Computed values

Task: estimate the r2SCAN result for La5ZnGa4 (P4/mmm).
Answer: electronic density of states at the Fermi level N(EF) 0.76 per eV per atom

Q: What does r2SCAN give for Cu15Zn4In (P4/mmm)?
A: The electronic density of states at the Fermi level N(EF) is 0.27 per eV per atom.

Task: estimate the r2SCAN result for Mg2Cu4Zn3 (C2/m).
Answer: electronic density of states at the Fermi level N(EF) 0.25 per eV per atom

Q: What does r²SCAN+rVV10 give for SrSnSb (Cmcm)?
A: The electronic density of states at the Fermi level N(EF) is 0.60 per eV per atom.

Q: What does r2SCAN give for Sc3HfAl4 (Pmma)?
A: The electronic density of states at the Fermi level N(EF) is 0.57 per eV per atom.

Q: What does r2SCAN give for Ni2PtSb6 (P-31m)?
A: The electronic density of states at the Fermi level N(EF) is 0.27 per eV per atom.

Task: estimate the r2SCAN result for Sr3Ag2Sn (Cmmm).
Answer: electronic density of states at the Fermi level N(EF) 0.34 per eV per atom

Task: estimate the r2SCAN result for Sc7Hf (Fm-3m).
Answer: electronic density of states at the Fermi level N(EF) 1.54 per eV per atom

Q: What does r²SCAN+rVV10 give for La8Sb3Te4Se (R-3m)?
A: The electronic density of states at the Fermi level N(EF) is 0.46 per eV per atom.

Task: estimate the r2SCAN result for Sc6CuZn5 (Cmmm).
Answer: electronic density of states at the Fermi level N(EF) 0.74 per eV per atom

Task: estimate the r2SCAN result for SrIrSi3 (I4mm).
Answer: electronic density of states at the Fermi level N(EF) 0.35 per eV per atom

Task: estimate the r2SCAN result for ZrRhIrGa (I-4m2).
Answer: electronic density of states at the Fermi level N(EF) 0.23 per eV per atom

Q: What does r2SCAN give for MnRhPd6 (C2/m)?
A: The electronic density of states at the Fermi level N(EF) is 0.97 per eV per atom.

Task: estimate the r2SCAN result for AcURu2 (R-3m).
Answer: electronic density of states at the Fermi level N(EF) 0.64 per eV per atom

Q: What does r2SCAN give for Cu10Al3 (P63/m)?
A: The electronic density of states at the Fermi level N(EF) is 0.31 per eV per atom.

Task: estimate the r2SCAN result for LaCoPdGe2 (I-4m2).
Answer: electronic density of states at the Fermi level N(EF) 0.39 per eV per atom

Task: estimate the r2SCAN result for Mn3Pd7Cu2 (Fmmm).
Answer: electronic density of states at the Fermi level N(EF) 0.35 per eV per atom

Task: estimate the r²SCAN+U result for Sr2NiNbO6 (I4/m).
Answer: electronic density of states at the Fermi level N(EF) 0.092 per eV per atom

Task: estimate the r2SCAN result for Y3Ga2Sn2 (Immm).
Answer: electronic density of states at the Fermi level N(EF) 0.57 per eV per atom

Q: What does r²SCAN+rVV10 give for MgIn5Se8 (F-43m)?
A: The electronic density of states at the Fermi level N(EF) is 0.20 per eV per atom.

Task: estimate the r2SCAN result for Fe3Al (triiron aluminide) (P63/mmc).
Answer: electronic density of states at the Fermi level N(EF) 0.46 per eV per atom

Q: What does r²SCAN+rVV10 give for Ta4WSe10 (Cm)?
A: The electronic density of states at the Fermi level N(EF) is 0.20 per eV per atom.

Task: estimate the r2SCAN result for U2Mo (Fmmm).
Answer: electronic density of states at the Fermi level N(EF) 1.53 per eV per atom

Task: estimate the r2SCAN result for cubic Laves phase EuPt2.
Answer: electronic density of states at the Fermi level N(EF) 1.00 per eV per atom

Task: estimate the r2SCAN result for Mo3P2 (Pnma).
Answer: electronic density of states at the Fermi level N(EF) 0.56 per eV per atom

Task: estimate the r2SCAN result for Cr2ZnN (R3m).
Answer: electronic density of states at the Fermi level N(EF) 0.21 per eV per atom

Task: estimate the r²SCAN+rVV10 result for Ag2Te3Se4 (C2/c).
Answer: electronic density of states at the Fermi level N(EF) 0.35 per eV per atom

Q: What does r2SCAN give for Y3Pt4Al7 (C2/m)?
A: The electronic density of states at the Fermi level N(EF) is 0.44 per eV per atom.

Task: estimate the r²SCAN+rVV10 result for TaNiSe3 (Ama2).
Answer: electronic density of states at the Fermi level N(EF) 0.49 per eV per atom

Q: What does r2SCAN give for HfRhGa2 (Cmcm)?
A: The electronic density of states at the Fermi level N(EF) is 0.39 per eV per atom.

Task: estimate the r2SCAN result for CaNi2Al3 (P6/mmm).
Answer: electronic density of states at the Fermi level N(EF) 0.42 per eV per atom

Task: estimate the r2SCAN result for Mo2Fe3Co (P63/mmc).
Answer: electronic density of states at the Fermi level N(EF) 0.91 per eV per atom